Simulation summary

Within HSE12, Ba2HfNbO6 in Fm-3m (+3% biaxial strain in the (111) plane) is found to have a N(E) within ~0.2 eV of EF of 0.189 states/eV per atom.
Within DFT (LDA), GaAlTi6N2 in Amm2 is found to have a N(E) within ~0.2 eV of EF of 0.626 states/eV per atom.
Ag4SrGe3 in P4/mmm (lattice parameters set to SrZn4Ge3 values) was studied in optB88-vdW, where its N(E) within ~0.2 eV of EF equals 0.366 states/eV per atom.
cubic Laves phase Ni2La was studied in AM05, where its N(E) within ~0.2 eV of EF equals 0.596 states/eV per atom.
Within DFT (r2SCAN), CdNiLa in P-62m is found to have a N(E) within ~0.2 eV of EF of 0.692 states/eV per atom.
Within r2SCAN+rVV10, In3S4 in R-3m is found to have a N(E) within ~0.2 eV of EF of 0.144 states/eV per atom.
Within WC, Cr2N in P42/mnm is found to have a N(E) within ~0.2 eV of EF of 1.214 states/eV per atom.
Zn3Cu2Ni3 in Immm was studied in SOGGA, where its N(E) within ~0.2 eV of EF equals 0.386 states/eV per atom.
Within DFT (r2SCAN), PdLa2Sb2 in P63/mmc (pressure: 1.5 GPa) is found to have a N(E) within ~0.2 eV of EF of 0.177 states/eV per atom.
GaIn4Au3Ba2 in P-4m2 (biaxial ε∥ = -0.5%, (100) plane) was studied in DFT (PBEsol), where its N(E) within ~0.2 eV of EF equals 0.524 states/eV per atom and its mean in-plane stress σ∥ (positive = tensile) equals -0.507 GPa.
Sn2Au2Y in P4/nmm was studied in DFT (PBEsol), where its N(E) within ~0.2 eV of EF equals 0.314 states/eV per atom.
Within r2SCAN+D3(BJ)-ATM, V4ZnC2As in P-6m2 (+1.5% uniaxial strain along [11-20], other dimensions held) is found to have a N(E) within ~0.2 eV of EF of 0.519 states/eV per atom, an energy difference ΔE with respect to the unstrained lattice of 2.845 meV/atom and a uniaxial normal stress (compression negative) of 4.959 GPa.